Relaxed structures from a DFT study of Ti(CH3)Cl3 adsorbed on Al-terminated γ-TiAl(110) precovered with 6.6 C2H5 per nm²

They can include metastable forms and reference structures, such as a clean host or a free molecule. Learned potentials proposed many of the starting structures, and made any amorphous part.

A slab (Al48C19Cl3H48Ti37, net moment 0.2 μB), relaxed in rev-vdW-DF2 with the first 48 atoms held:
155
Lattice="12.1905 0 0 -4.0635 11.2331 0 0 0 30" pbc="T T F"
Al 0 1.404 6
Al 4.064 1.404 6
Al 8.127 1.404 6
Al 0 4.212 6
Al 4.064 4.212 6
Al 8.127 4.212 6
Al 0 7.021 6
Al 4.064 7.021 6
Al 8.127 7.021 6
Al 0 9.829 6
Al 4.064 9.829 6
Al 8.127 9.829 6
Ti 2.032 0 7.404
Ti 6.095 0 7.404
Ti 10.159 0 7.404
Ti 2.032 2.808 7.404
Ti 6.095 2.808 7.404
Ti 10.159 2.808 7.404
Ti -2.032 5.617 7.404
Ti 2.032 5.617 7.404
Ti 6.095 5.617 7.404
Ti -2.032 8.425 7.404
Ti 2.032 8.425 7.404
Ti 6.095 8.425 7.404
Al 0 1.404 8.808
Al 4.064 1.404 8.808
Al 8.127 1.404 8.808
Al 0 4.212 8.808
Al 4.064 4.212 8.808
Al 8.127 4.212 8.808
Al 0 7.021 8.808
Al 4.064 7.021 8.808
Al 8.127 7.021 8.808
Al 0 9.829 8.808
Al 4.064 9.829 8.808
Al 8.127 9.829 8.808
Ti 2.032 0 10.212
Ti 6.095 0 10.212
Ti 10.159 0 10.212
Ti 2.032 2.808 10.212
Ti 6.095 2.808 10.212
Ti 10.159 2.808 10.212
Ti -2.032 5.617 10.212
Ti 2.032 5.617 10.212
Ti 6.095 5.617 10.212
Ti -2.032 8.425 10.212
Ti 2.032 8.425 10.212
Ti 6.095 8.425 10.212
Al 0.006 1.435 11.583
Al 8.12 1.364 11.581
Al 0.004 4.226 11.624
Al 4.064 4.217 11.617
Al 8.131 4.224 11.61
Al -0.011 7.011 11.585
Al 8.149 7.038 11.63
Al -0.001 9.824 11.586
Al 8.147 9.824 11.643
Al 4.053 1.406 11.656
Al 4.051 7.018 11.701
Al 4.049 9.811 11.684
Ti 10.178 0.017 12.95
Ti 2.027 0.048 12.994
Ti 6.141 2.723 12.975
Ti 10.091 2.816 12.979
Ti 6.2 5.634 12.993
Ti -2.013 8.404 13.046
Ti 2.01 2.85 13.14
Ti -2.046 5.673 13.072
Ti 1.971 8.411 13.075
Ti 6.132 8.414 13.067
Ti 1.981 11.188 13.095
Ti 1.989 5.593 13.159
Al 8.188 1.344 14.239
Al -0.099 1.408 14.23
Al 4.383 4.208 14.227
Al -0.237 4.171 14.322
Al 0.022 7.034 14.27
Al -0.125 9.852 14.262
Al 4.093 1.433 14.639
Al 7.942 4.158 14.637
Al 4.228 6.997 14.626
Al 7.985 9.892 14.61
H 2.562 8.905 14.923
H 9.614 6.141 15.04
C -1.917 7.068 15.027
H -2.626 7.955 14.978
C 1.83 9.785 15.016
Al 5.086 9.845 15.035
H 2.484 10.723 15.014
H 2.222 3.267 15.218
Al 7.089 7.109 15.182
C 1.534 4.158 15.321
H 2.167 5.086 15.307
H -2.403 10.645 16.201
C -1.26 7.163 16.436
H -0.161 6.979 16.466
C 1.298 9.659 16.475
C -3.403 10.256 16.456
C 8.08 3.863 16.637
H 3.779 4.452 16.643
C 3.743 6.655 16.6
H 0.204 9.795 16.581
C 3.725 1.436 16.651
H 10.007 2.836 16.7
H 2.644 6.752 16.669
H 2.846 2.09 16.787
H 7.449 2.974 16.808
C 0.987 4.043 16.773
H 3.355 0.436 16.932
H 7.64 0.788 16.869
H 11.846 0.929 16.892
H 0.424 3.107 16.911
H -1.398 8.167 16.858
H 1.52 8.661 16.879
H 0.319 4.876 17.033
H -3.232 9.297 16.969
C 4.583 10.078 16.964
H 10.1 4.534 17.146
H -1.686 6.426 17.128
H 1.744 10.415 17.135
C 9.468 3.637 17.232
H 7.56 4.685 17.153
H 5.268 5.191 17.208
C 4.176 5.321 17.204
C 7.139 7.353 17.189
H 4.148 7.473 17.216
H 6.901 8.428 17.247
H 3.704 9.455 17.181
H 5.26 2.843 17.349
H 9.331 0.878 17.377
C 8.09 11.229 17.405
C 8.419 0.271 17.458
H 1.809 4.048 17.507
H 6.194 6.851 17.453
H 5.4 9.61 17.541
H 5.675 1.153 17.611
C 4.836 1.863 17.611
H 7.175 10.801 17.839
H 0.618 0.294 18.242
H 3.828 5.192 18.245
H 9.433 3.364 18.302
H 8.556 6.024 18.251
C 8.161 7.048 18.29
H 9.015 7.738 18.263
H 8.091 0.308 18.512
H 4.475 1.928 18.653
Cl 1.044 6.854 19.264
H 7.695 7.171 19.284
Cl -1.023 9.898 19.309
Ti 0.017 8.367 20.521
H -2.136 6.889 20.744
C -1.47 7.347 21.493
H -1.018 6.565 22.124
H -2.04 8.051 22.12
Cl 1.313 9.226 22.077

A slab (Al48C19Cl3H48Ti37), relaxed in rev-vdW-DF2 with the first 48 atoms held:
155
Lattice="12.1905 0 0 -4.0635 11.2331 0 0 0 30" pbc="T T F"
Al 0 1.404 6
Al 4.064 1.404 6
Al 8.127 1.404 6
Al 0 4.212 6
Al 4.064 4.212 6
Al 8.127 4.212 6
Al 0 7.021 6
Al 4.064 7.021 6
Al 8.127 7.021 6
Al 0 9.829 6
Al 4.064 9.829 6
Al 8.127 9.829 6
Ti 2.032 0 7.404
Ti 6.095 0 7.404
Ti 10.159 0 7.404
Ti 2.032 2.808 7.404
Ti 6.095 2.808 7.404
Ti 10.159 2.808 7.404
Ti -2.032 5.617 7.404
Ti 2.032 5.617 7.404
Ti 6.095 5.617 7.404
Ti -2.032 8.425 7.404
Ti 2.032 8.425 7.404
Ti 6.095 8.425 7.404
Al 0 1.404 8.808
Al 4.064 1.404 8.808
Al 8.127 1.404 8.808
Al 0 4.212 8.808
Al 4.064 4.212 8.808
Al 8.127 4.212 8.808
Al 0 7.021 8.808
Al 4.064 7.021 8.808
Al 8.127 7.021 8.808
Al 0 9.829 8.808
Al 4.064 9.829 8.808
Al 8.127 9.829 8.808
Ti 2.032 0 10.212
Ti 6.095 0 10.212
Ti 10.159 0 10.212
Ti 2.032 2.808 10.212
Ti 6.095 2.808 10.212
Ti 10.159 2.808 10.212
Ti -2.032 5.617 10.212
Ti 2.032 5.617 10.212
Ti 6.095 5.617 10.212
Ti -2.032 8.425 10.212
Ti 2.032 8.425 10.212
Ti 6.095 8.425 10.212
Al 0.013 1.413 11.615
Al 4.047 1.384 11.633
Al 8.126 1.405 11.604
Al 0.019 4.237 11.633
Al 4.061 4.205 11.582
Al -0.001 7.032 11.591
Al 4.056 7.048 11.636
Al 0.002 9.814 11.593
Al 8.135 9.788 11.584
Al 8.128 4.215 11.691
Al 8.139 6.997 11.68
Al 4.041 9.857 11.665
Ti 10.197 0.031 12.9
Ti 6.034 2.747 13.021
Ti 2.021 2.811 12.965
Ti 10.223 2.851 13.05
Ti 6.046 5.591 12.977
Ti 2.067 5.653 12.983
Ti 6.057 8.435 13.021
Ti -2.056 11.178 13.005
Ti 6.027 -0.001 13.103
Ti -1.943 5.593 13.118
Ti -2.012 8.367 13.093
Ti 2.021 8.483 13.085
Al 8.246 1.369 14.248
Al 8.062 9.804 14.24
Al 4.045 4.2 14.257
Al 0.126 7.012 14.27
Al -0.108 9.845 14.279
Al 8.08 4.124 14.531
Al 0.267 1.334 14.633
Al 3.882 1.438 14.674
Al 0.072 4.206 14.653
Al 4.157 6.973 14.663
H 2.607 9 14.945
C -1.83 7 15.038
H -2.608 7.839 14.952
C 1.84 9.849 15.038
H 2.454 10.814 15.035
H 9.764 6.025 15.055
Al 6.996 7.265 15.124
Al 5.175 9.918 15.058
H 10.993 0.332 16.39
C 11.726 1.151 16.512
H 7.039 3.091 16.533
H 1.523 3.503 16.52
C 7.663 4.001 16.506
H 1.436 5.237 16.502
C -1.284 7.18 16.482
C 1.311 9.702 16.493
C 0.797 4.336 16.564
H -0.288 6.728 16.645
H 0.26 10.026 16.622
C 3.683 1.454 16.688
H 11.106 2.047 16.685
H 3.662 4.556 16.737
C 3.789 6.757 16.664
H -1.2 8.25 16.715
H 2.868 2.185 16.834
H 6.984 4.819 16.785
H 2.713 6.987 16.761
H 1.367 8.654 16.814
H 3.231 0.488 16.975
H 7.828 0.86 16.967
H -3.224 8.98 16.964
C 4.639 10.072 16.989
C 7.504 7.339 17.059
H 3.736 9.454 17.086
H 9.476 3.038 17.23
H -1.947 6.719 17.228
H 4.314 7.538 17.232
H 1.884 10.315 17.202
C 4.081 5.405 17.312
H 8.194 6.521 17.311
H 5.161 5.223 17.405
H 7.353 9.499 17.435
H 1.09 0.002 17.538
H 5.711 1.158 17.479
H 5.179 2.837 17.468
C 8.819 3.882 17.488
H 9.456 4.778 17.495
C 8.075 8.677 17.538
C 8.454 0.215 17.611
C 4.835 1.806 17.624
H 6.576 7.109 17.614
H 5.397 9.528 17.578
C 0.428 0.862 17.716
H 9.39 0.762 17.782
C 0.092 4.309 17.92
H 1.074 1.714 17.968
H -0.545 3.426 18.053
H -0.545 5.186 18.091
H 3.644 5.326 18.324
H 8.472 3.724 18.526
H 7.935 0.14 18.583
H -0.172 0.632 18.616
H 8.373 8.642 18.6
H -1.185 9.695 18.604
H 4.541 1.723 18.686
H 0.834 4.3 18.739
Cl 1.443 7.498 19.475
C -0.911 9.909 19.649
H -0.07 10.622 19.679
H -1.781 10.335 20.174
Cl -2.065 6.798 20.276
Ti -0.357 8.159 20.564
Cl 0.028 8.688 22.656

A slab (Al48C19Cl3H48Ti37), relaxed in rev-vdW-DF2 with the first 48 atoms held:
155
Lattice="12.1905 0 0 -4.0635 11.2331 0 0 0 30" pbc="T T F"
Al 0 1.404 6
Al 4.064 1.404 6
Al 8.127 1.404 6
Al 0 4.212 6
Al 4.064 4.212 6
Al 8.127 4.212 6
Al 0 7.021 6
Al 4.064 7.021 6
Al 8.127 7.021 6
Al 0 9.829 6
Al 4.064 9.829 6
Al 8.127 9.829 6
Ti 2.032 0 7.404
Ti 6.095 0 7.404
Ti 10.159 0 7.404
Ti 2.032 2.808 7.404
Ti 6.095 2.808 7.404
Ti 10.159 2.808 7.404
Ti -2.032 5.617 7.404
Ti 2.032 5.617 7.404
Ti 6.095 5.617 7.404
Ti -2.032 8.425 7.404
Ti 2.032 8.425 7.404
Ti 6.095 8.425 7.404
Al 0 1.404 8.808
Al 4.064 1.404 8.808
Al 8.127 1.404 8.808
Al 0 4.212 8.808
Al 4.064 4.212 8.808
Al 8.127 4.212 8.808
Al 0 7.021 8.808
Al 4.064 7.021 8.808
Al 8.127 7.021 8.808
Al 0 9.829 8.808
Al 4.064 9.829 8.808
Al 8.127 9.829 8.808
Ti 2.032 0 10.212
Ti 6.095 0 10.212
Ti 10.159 0 10.212
Ti 2.032 2.808 10.212
Ti 6.095 2.808 10.212
Ti 10.159 2.808 10.212
Ti -2.032 5.617 10.212
Ti 2.032 5.617 10.212
Ti 6.095 5.617 10.212
Ti -2.032 8.425 10.212
Ti 2.032 8.425 10.212
Ti 6.095 8.425 10.212
Al 0.009 1.408 11.6
Al 4.064 1.4 11.645
Al 8.104 1.413 11.631
Al 0.028 4.235 11.592
Al 4.06 4.197 11.608
Al 0.009 7.042 11.566
Al -0.001 9.844 11.565
Al 8.139 9.761 11.637
Al 8.104 4.209 11.659
Al 4.077 7.045 11.663
Al 8.096 6.961 11.717
Al 4.043 9.865 11.675
Ti 2.041 5.704 12.919
Ti -2.067 11.207 12.95
Ti 6.183 11.229 12.948
Ti 2.005 2.823 12.974
Ti 10.231 2.851 12.978
Ti -1.93 5.593 12.993
Ti -1.983 8.347 12.992
Ti 6.064 8.435 13.016
Ti 1.978 8.523 13.032
Ti 6.014 0.01 13.09
Ti 6.009 2.773 13.219
Ti 5.995 5.451 13.184
Al 8.391 1.362 14.246
Al -0.205 9.892 14.241
Al 0.105 7.007 14.263
Al 3.804 4.223 14.4
Al 8.241 4.154 14.436
Al 0.227 1.468 14.58
Al 8.024 9.691 14.601
Al 4.164 6.996 14.722
Al 0.656 4.336 14.813
H 9.622 6.014 14.763
H -2.593 7.845 14.775
C -1.891 6.946 14.925
Al 3.255 1.415 14.967
Al 6.944 7.063 14.978
H 2.395 8.97 14.987
C 1.719 9.87 15.035
Al 5.093 9.866 15.052
H 2.434 10.733 15.131
Cl 6.027 1.978 15.633
H 10.763 0.616 16.085
H 10.759 2.335 16.168
H 9.469 4.174 16.164
Ti 6.198 4.504 16.198
C 11.412 1.466 16.347
H -2.34 9.419 16.277
H -0.146 9.726 16.341
H 2.363 6.832 16.377
C 0.969 9.748 16.398
C -1.77 6.905 16.466
H 3.12 8.406 16.498
C -3.348 9.82 16.477
H -3.199 10.908 16.461
C 8.461 3.951 16.585
C 3.327 7.332 16.576
H 8.788 1.788 16.718
Cl 3.821 4.161 16.666
C 0.396 4.309 16.811
H -1.35 5.951 16.79
H 2.667 0.046 16.94
C 3.027 1.085 16.945
H -0.672 4.063 16.943
H 9.432 7.01 16.936
H -1.136 7.711 16.861
H 1.245 8.814 16.906
C 4.983 10.089 17.04
H 1.193 10.601 17.045
H 2.109 1.688 17.084
H 0.919 3.372 17.057
Cl 6.745 6.739 17.172
H 5.811 10.798 17.19
H 8.321 4.799 17.273
H 7.312 0.153 17.438
C 8.59 2.651 17.377
H 5.367 9.132 17.427
H 0.645 6.397 17.541
C -0.422 1.383 17.837
C 0.816 5.354 17.849
H 7.686 2.418 17.945
C 8.418 9.43 17.893
C 3.804 10.555 17.896
H 0.519 0.86 18.049
H 4.98 1.058 17.997
C 3.71 7.104 18.04
H 9.431 2.699 18.087
H 1.882 5.266 18.08
H 8.516 8.356 18.087
H 3.092 9.744 18.091
H 7.383 9.706 18.128
C 3.917 1.287 18.174
H -0.342 2.376 18.297
H 3.957 6.063 18.271
H 10.981 0.844 18.394
C 6.137 4.148 18.389
H 4.56 7.715 18.361
H 3.88 2.321 18.535
H 5.882 3.102 18.61
H -3.13 9.942 18.634
H 2.86 7.379 18.691
H 5.356 4.778 18.839
H 0.269 5.209 18.798
H 7.085 4.39 18.894
H 4.15 10.912 18.882
H 3.585 0.643 19.006

A slab (Al48C19Cl3H48Ti37), relaxed in rev-vdW-DF2 with the first 48 atoms held:
155
Lattice="12.1905 0 0 -4.0635 11.2331 0 0 0 30" pbc="T T F"
Al 0 1.404 6
Al 4.064 1.404 6
Al 8.127 1.404 6
Al 0 4.212 6
Al 4.064 4.212 6
Al 8.127 4.212 6
Al 0 7.021 6
Al 4.064 7.021 6
Al 8.127 7.021 6
Al 0 9.829 6
Al 4.064 9.829 6
Al 8.127 9.829 6
Ti 2.032 0 7.404
Ti 6.095 0 7.404
Ti 10.159 0 7.404
Ti 2.032 2.808 7.404
Ti 6.095 2.808 7.404
Ti 10.159 2.808 7.404
Ti -2.032 5.617 7.404
Ti 2.032 5.617 7.404
Ti 6.095 5.617 7.404
Ti -2.032 8.425 7.404
Ti 2.032 8.425 7.404
Ti 6.095 8.425 7.404
Al 0 1.404 8.808
Al 4.064 1.404 8.808
Al 8.127 1.404 8.808
Al 0 4.212 8.808
Al 4.064 4.212 8.808
Al 8.127 4.212 8.808
Al 0 7.021 8.808
Al 4.064 7.021 8.808
Al 8.127 7.021 8.808
Al 0 9.829 8.808
Al 4.064 9.829 8.808
Al 8.127 9.829 8.808
Ti 2.032 0 10.212
Ti 6.095 0 10.212
Ti 10.159 0 10.212
Ti 2.032 2.808 10.212
Ti 6.095 2.808 10.212
Ti 10.159 2.808 10.212
Ti -2.032 5.617 10.212
Ti 2.032 5.617 10.212
Ti 6.095 5.617 10.212
Ti -2.032 8.425 10.212
Ti 2.032 8.425 10.212
Ti 6.095 8.425 10.212
Al 0.014 1.416 11.613
Al 4.047 1.381 11.631
Al 8.126 1.406 11.604
Al 0.018 4.238 11.637
Al 4.059 4.204 11.58
Al -0.003 7.03 11.593
Al 4.054 7.049 11.634
Al 0.002 9.812 11.595
Al 8.134 9.791 11.582
Al 8.131 4.211 11.69
Al 8.137 6.998 11.68
Al 4.04 9.862 11.665
Ti 10.202 0.041 12.907
Ti 6.031 2.745 13.016
Ti 2.024 2.811 12.965
Ti 6.046 5.587 12.97
Ti 2.072 5.652 12.985
Ti 6.052 8.445 13.007
Ti -2.057 11.175 13
Ti 10.225 2.857 13.059
Ti -1.95 5.593 13.131
Ti -2.016 8.365 13.1
Ti 2.023 8.482 13.089
Ti 1.963 11.231 13.106
Al 8.236 1.379 14.249
Al 8.056 9.802 14.236
Al 4.047 4.201 14.255
Al 0.129 7.009 14.269
Al -0.108 9.843 14.28
Al 8.015 4.152 14.54
Al 0.302 1.329 14.663
Al 3.868 1.435 14.669
Al 0.061 4.2 14.661
Al 4.178 6.984 14.661
Al 7.07 7.188 15.045
H -2.586 7.847 14.973
H 2.605 9.002 14.951
H 2.447 10.814 15.044
H 9.777 6.03 15.079
C -1.815 7.004 15.058
C 1.835 9.847 15.053
Al 5.18 9.916 15.058
H 11.065 0.302 16.431
H 1.551 3.498 16.497
C 7.76 3.95 16.538
H 1.478 5.232 16.462
C -1.258 7.183 16.499
C 1.325 9.698 16.517
C -0.383 1.111 16.554
H 7.158 3.028 16.604
C 0.834 4.338 16.557
H -0.26 6.731 16.647
C 3.705 1.451 16.684
C 3.835 6.768 16.666
H -1.177 8.25 16.74
H 0.269 9.997 16.656
H 11.202 2.009 16.752
H 2.883 2.169 16.848
H 3.639 4.577 16.759
H 2.764 7.003 16.807
H 1.409 8.652 16.84
H 7.104 4.754 16.903
H -3.212 8.988 16.868
H 3.28 0.48 16.989
H 7.849 0.864 16.973
H 9.682 3.05 16.978
C 7.569 7.299 16.978
C 4.663 10.078 16.992
H 3.759 9.463 17.104
H 8.265 6.49 17.243
H -1.912 6.715 17.249
H 4.389 7.539 17.221
H 1.896 10.329 17.212
H 5.224 5.191 17.255
C 4.146 5.408 17.285
H 5.761 1.194 17.41
H 5.2 2.864 17.399
C 9.019 3.828 17.38
H 9.603 4.759 17.386
H 7.361 9.444 17.39
H 6.636 7.062 17.52
C 8.113 8.646 17.46
C 8.49 0.226 17.609
C 4.88 1.83 17.58
H 5.426 9.535 17.577
H -2.886 11.181 17.567
C 0.511 0.802 17.755
H 9.429 0.776 17.755
C 0.182 4.327 17.941
H 1.148 1.655 18.023
H -0.443 3.442 18.112
H -0.453 5.203 18.128
H 3.825 5.343 18.34
H 8.811 3.571 18.435
H 8.442 8.609 18.513
H 7.991 0.157 18.592
H -0.093 0.555 18.647
H 4.625 1.752 18.652
H 0.958 4.329 18.729
H 6.531 4.304 19.155
Cl 5.657 7.568 20.217
C 6.44 4.272 20.253
Cl 9.128 6.319 20.329
H 5.39 4.096 20.538
H 7.08 3.474 20.661
Ti 7.051 6.064 21.021
Cl 6.896 5.838 23.195

A slab (Al48C19Cl3H48Ti37), relaxed in rev-vdW-DF2 with the first 48 atoms held:
155
Lattice="12.1905 0 0 -4.0635 11.2331 0 0 0 30" pbc="T T F"
Al 0 1.404 6
Al 4.064 1.404 6
Al 8.127 1.404 6
Al 0 4.212 6
Al 4.064 4.212 6
Al 8.127 4.212 6
Al 0 7.021 6
Al 4.064 7.021 6
Al 8.127 7.021 6
Al 0 9.829 6
Al 4.064 9.829 6
Al 8.127 9.829 6
Ti 2.032 0 7.404
Ti 6.095 0 7.404
Ti 10.159 0 7.404
Ti 2.032 2.808 7.404
Ti 6.095 2.808 7.404
Ti 10.159 2.808 7.404
Ti -2.032 5.617 7.404
Ti 2.032 5.617 7.404
Ti 6.095 5.617 7.404
Ti -2.032 8.425 7.404
Ti 2.032 8.425 7.404
Ti 6.095 8.425 7.404
Al 0 1.404 8.808
Al 4.064 1.404 8.808
Al 8.127 1.404 8.808
Al 0 4.212 8.808
Al 4.064 4.212 8.808
Al 8.127 4.212 8.808
Al 0 7.021 8.808
Al 4.064 7.021 8.808
Al 8.127 7.021 8.808
Al 0 9.829 8.808
Al 4.064 9.829 8.808
Al 8.127 9.829 8.808
Ti 2.032 0 10.212
Ti 6.095 0 10.212
Ti 10.159 0 10.212
Ti 2.032 2.808 10.212
Ti 6.095 2.808 10.212
Ti 10.159 2.808 10.212
Ti -2.032 5.617 10.212
Ti 2.032 5.617 10.212
Ti 6.095 5.617 10.212
Ti -2.032 8.425 10.212
Ti 2.032 8.425 10.212
Ti 6.095 8.425 10.212
Al 0.003 7.032 11.544
Al -0.003 1.413 11.608
Al 8.113 1.401 11.648
Al 0.03 4.229 11.601
Al 4.063 4.197 11.611
Al 8.121 4.228 11.64
Al 8.139 9.773 11.638
Al 0.001 9.852 11.567
Al 4.069 1.398 11.658
Al 4.071 7.033 11.671
Al 8.104 6.98 11.711
Al 4.034 9.85 11.671
Ti 2.012 2.804 12.999
Ti 10.22 2.89 13.006
Ti -1.917 5.598 13.019
Ti 2.044 5.651 12.958
Ti -1.97 8.371 12.998
Ti 1.945 8.475 12.994
Ti 6.058 8.454 13.004
Ti -2.079 11.22 12.976
Ti 6.168 11.213 12.969
Ti 6.081 2.816 13.056
Ti 1.982 11.229 13.103
Ti 6.039 5.492 13.17
Al 0.087 7.011 14.208
Al -0.169 9.898 14.238
Al 8.494 1.371 14.334
Al 3.906 4.159 14.408
Al 8.205 4.179 14.434
Al 0.059 1.413 14.586
Al 0.181 4.282 14.64
Al 8.051 9.762 14.59
Al 4.224 6.939 14.743
H 9.657 6.041 14.842
H -2.654 7.855 14.826
C -1.898 6.999 14.91
Al 7.049 7.129 14.906
Al 3.154 1.337 15.041
H 2.286 8.708 14.956
C 1.785 9.714 15.017
Al 5.219 9.851 15.116
H 2.638 10.424 15.091
Cl 6.144 1.534 15.16
H -2.249 9.713 16.15
H 9.444 4.067 16.22
H 10.494 1.036 16.254
H 10.946 2.715 16.288
H 2.267 7.032 16.28
C 11.358 1.698 16.423
Ti 6.359 4.8 16.378
C -1.442 7.039 16.39
H -0.04 9.635 16.366
C 1.07 9.728 16.398
H 1.657 5.104 16.507
H -0.402 6.701 16.529
H 3.324 8.408 16.536
C -3.279 9.958 16.457
H -3.269 11.058 16.496
H 1.274 3.417 16.634
C 8.409 3.989 16.613
C 0.801 4.415 16.594
C 3.302 7.31 16.553
Cl 4.177 3.953 16.693
H -1.51 8.054 16.794
H 8.736 1.857 16.856
H 1.267 10.665 16.921
H -2.054 6.375 17.021
H 1.401 8.887 17.023
H 2.744 0.059 17.141
C 3.174 1.066 17.051
Cl 6.966 7.01 17.14
C 5.129 10.035 17.117
H 2.333 1.737 17.301
H 8.352 4.867 17.291
H 6.002 10.689 17.287
H 7.447 0.128 17.411
C 8.297 2.696 17.418
H 5.428 9.056 17.522
H 5.28 1.403 17.706
H 7.265 2.418 17.664
C -0.37 1.535 17.871
H -0.962 4.319 17.941
C 0.08 4.678 17.923
C 8.678 9.451 17.881
C 3.941 10.567 17.928
C 3.54 6.909 18.009
H 8.945 8.395 18.005
H 11.952 0.485 18.147
C 4.273 1.236 18.118
H 0.575 2.047 18.094
H 0.059 5.747 18.179
H 3.386 5.838 18.188
H 7.638 9.558 18.218
H 3.224 9.768 18.159
H 8.847 2.767 18.372
H 4.548 7.169 18.361
H 11.069 1.951 18.566
C 6.244 4.622 18.582
H -2.884 10.021 18.591
H 2.83 7.444 18.667
H 4.334 0.349 18.768
H 4.067 2.093 18.774
H 0.6 4.181 18.76
H 5.963 3.596 18.867
H 4.269 10.985 18.895
H 5.464 5.296 18.964
H 7.187 4.879 19.093

A slab (Al48C19Cl3H48Ti37, net moment 0.6 μB), relaxed in rev-vdW-DF2 with the first 48 atoms held:
155
Lattice="12.1905 0 0 -4.0635 11.2331 0 0 0 27.5" pbc="T T F"
Al 0 1.404 6
Al 4.064 1.404 6
Al 8.127 1.404 6
Al 0 4.212 6
Al 4.064 4.212 6
Al 8.127 4.212 6
Al 0 7.021 6
Al 4.064 7.021 6
Al 8.127 7.021 6
Al 0 9.829 6
Al 4.064 9.829 6
Al 8.127 9.829 6
Ti 2.032 0 7.404
Ti 6.095 0 7.404
Ti 10.159 0 7.404
Ti 2.032 2.808 7.404
Ti 6.095 2.808 7.404
Ti 10.159 2.808 7.404
Ti -2.032 5.617 7.404
Ti 2.032 5.617 7.404
Ti 6.095 5.617 7.404
Ti -2.032 8.425 7.404
Ti 2.032 8.425 7.404
Ti 6.095 8.425 7.404
Al 0 1.404 8.808
Al 4.064 1.404 8.808
Al 8.127 1.404 8.808
Al 0 4.212 8.808
Al 4.064 4.212 8.808
Al 8.127 4.212 8.808
Al 0 7.021 8.808
Al 4.064 7.021 8.808
Al 8.127 7.021 8.808
Al 0 9.829 8.808
Al 4.064 9.829 8.808
Al 8.127 9.829 8.808
Ti 2.032 0 10.212
Ti 6.095 0 10.212
Ti 10.159 0 10.212
Ti 2.032 2.808 10.212
Ti 6.095 2.808 10.212
Ti 10.159 2.808 10.212
Ti -2.032 5.617 10.212
Ti 2.032 5.617 10.212
Ti 6.095 5.617 10.212
Ti -2.032 8.425 10.212
Ti 2.032 8.425 10.212
Ti 6.095 8.425 10.212
Al 4.05 1.401 11.604
Al 8.123 1.362 11.612
Al 4.07 4.219 11.6
Al 8.106 4.184 11.574
Al 8.116 7.019 11.581
Al -0.013 9.803 11.563
Al 8.158 9.837 11.63
Al 0.022 1.458 11.676
Al 0.004 4.216 11.705
Al -0.016 6.966 11.674
Al 4.069 7.072 11.673
Al 4.069 9.843 11.696
Ti 2.059 0.026 12.992
Ti 10.251 0.038 13.027
Ti 6.043 2.725 12.997
Ti 10.086 2.797 13.022
Ti 2.109 5.622 13.045
Ti 6.071 5.63 12.956
Ti 10.041 5.576 13.023
Ti -2.061 8.348 12.989
Ti 1.956 8.418 13.01
Ti 6.177 8.478 13.017
Ti 1.933 11.203 13.009
Ti 2.116 2.847 13.071
Al -0.104 9.793 14.235
Al 8.023 4.164 14.253
Al 8.12 1.326 14.377
Al 4.197 4.217 14.389
Al 8.041 6.981 14.385
Al 0.124 7.009 14.608
Al 0.339 1.373 14.737
Al 4.133 1.4 14.73
Al 8.267 9.751 14.657
H 2.629 10.735 14.741
H 10.796 3.29 14.82
H -1.43 5.095 14.813
Al 4.533 6.973 14.793
H 2.682 8.928 14.781
C 1.945 9.796 14.841
C 10.08 4.178 14.923
Al 5.43 10.154 15.245
Al 1.391 4.271 15.308
H -2.039 9.144 16.103
H -1.736 7.07 16.317
C 1.538 9.845 16.325
C 9.728 4.182 16.421
H 2.662 7.126 16.418
H 10.689 1.38 16.513
C -0.662 6.903 16.502
H 3.673 8.546 16.549
C -2.975 9.585 16.489
H 0.531 10.261 16.487
H 2.875 0.247 16.551
C -0.437 1.66 16.613
C 3.706 7.446 16.599
H -2.739 10.651 16.624
C 3.496 1.152 16.664
Cl 7.31 1.722 16.742
H 2.748 1.964 16.66
H -0.441 2.758 16.674
H 9.226 3.247 16.726
H 9.159 5.083 16.698
H -0.567 5.825 16.696
Cl 7.218 6.472 16.708
H 1.554 8.845 16.758
Cl 4.763 4.11 16.887
Ti 7.047 4.089 16.905
H 2.218 10.491 16.901
H 10.614 4.224 17.074
C 5.662 9.98 17.201
C 1.557 4.412 17.312
H 5.906 8.908 17.292
H 6.637 10.493 17.268
H 2.154 5.341 17.359
H 2.294 3.609 17.494
H -0.417 8.711 17.728
C -0.247 7.628 17.782
H 9.082 7.886 17.859
C 8.898 8.967 17.853
H 0.093 0.065 18.042
C 4.159 1.098 18.043
C 0.11 1.154 17.95
C 4.104 7.081 18.033
H 0.811 7.461 18.04
H 1.147 1.477 18.124
H 4.744 0.181 18.202
H 4.832 1.942 18.234
H 5.17 7.249 18.243
H 7.861 9.111 18.183
H 3.893 6.033 18.271
H 3.773 10.034 18.332
H 8.794 0.287 18.438
C 4.8 10.425 18.381
H -0.044 3.526 18.542
C 0.592 4.417 18.503
H -0.063 5.293 18.523
H -0.842 7.268 18.641
H -2.643 9.406 18.631
H 3.391 1.115 18.838
H -0.497 1.541 18.788
H 3.534 7.695 18.752
C 7.723 4.209 18.889
H 8.735 4.601 19.069
H 7.634 3.208 19.343
H 5.23 10.072 19.334
H 1.162 4.434 19.448
H 6.99 4.883 19.367
